Simulation summary

1. InGaZnO₄ in the amorphous state, O atom (bonded to 1 In, 1 Ga and 1 Zn; to 1 In and 2 Ga without the defect; 3.98 Å from the defect) at an O vacancy (charge +2; the missing O was bonded to 1 Ga and 2 Zn; nearest metals Zn at 2.2 Å, Ga at 2.5 Å, Zn at 2.8 Å, Ga at 3.1 Å and Ga at 3.5 Å): r²SCAN (remark: not checked against measurements; a learned potential made the glass; without the cell's charged background, about 0.2 eV higher per unit of positive charge; with the core hole its sign may differ) initial-state ΔBE(O 1s) vs. the O mean in the defect-free film -0.16 eV, O 1s binding energy shift in the initial-state approximation, relative to the same atom without the defect 0.00 eV
2. amorphous SiO2 with 4.1 OH per nm², carrying the product of O-H* + MoOCl4 → O-MoOCl3* + HCl, H2 adsorbed, 1.45 nm² cell: HSE06-D3(BJ)//r2SCAN+rVV10 (remark: not checked against measurements; one patch of a glass that a learned potential made; the slab has a lower form) molecular adsorption energy, E(surface + molecule) − E(surface) − E(molecule) -0.04 eV